First-principles data

compound & space group & case & theory & remark & result \\
\hline
TbRu2Si2 & I4/mmm, no. 139 & (001) slab & r2SCAN & - & workfunction 2.45 eV \\
TiMoN2 & R-3m & (10-11) surface & r2SCAN+rVV10 & perhaps lowered by a distortion & surface energy γ 1.85 J m-2 \\
KCl3 & Pa-3, no. 205 & - & r2SCAN+rVV10 & - & magnetic moment per atom 0.00 μB per atom \\
ThNi2H2 & P6/mmm, no. 191 & (11-20) slab, no spin & r2SCAN+rVV10 & - & workfunction 3.71 eV \\
Sr2PbO4-type Cd2SnO4 & - & - & r2SCAN & - & mass density 7.62 g cm⁻³; energy relative to competing phases -16 meV per atom; cohesive energy E_c 3.94 eV atom⁻¹ \\
LaOBr & P4/nmm & face: (0 0 1) & r2SCAN & - & Wulff-averaged surface energy 0.22 J m-2; surface area fraction of the dominant form on the equilibrium crystal shape 79 %; Wulff shape flatness 8.03; particle elongation (Gibbs–Wulff construction) 1; {001} Wulff area fraction 79 % \\
niobium-doped MoS2 containing 30 mol% WS2, with a dopant concentration of 10^20.7 cm⁻³, after growth in 10^−4 bar of hydrogen at 800 °C and anion share 0.75 followed by annealing at 675 °C & - & - & r2SCAN & hydrogen from H2 or its compound with the anion, whichever gives it the lower chemical potential; an upper limit & log10 of the compensating charge density in e/cm³ 12 \\
Nd2MgTiO6 & P21/m, no. 11 & - & r2SCAN & 4f levels left out & computed energy gap 3.40 eV \\